Simulation summary

Task: estimate the DFT-r2SCAN result for intermetallic LaGa6 (C2/m).
Answer: net magnetic moment 0.00 μB/atom

Task: estimate the DFT-r2SCAN result for tantalum niobium carbide (TaNb5C6) (C2/m).
Answer: net magnetic moment 0.00 μB/atom